Calculated properties

Crystal, Symmetry, Theory, Remark, Result
ZnInAl, "P4/nmm, #129", r2SCAN+D3(BJ), doubtful, density of states within about 0.4 eV of the Fermi level 0.305 states/eV per atom
BaCaZn2Sn2, "P-3m1, #164", vdW-DF3-opt2, -, density of states within about 0.2 eV of the Fermi level 0.204 states/eV per atom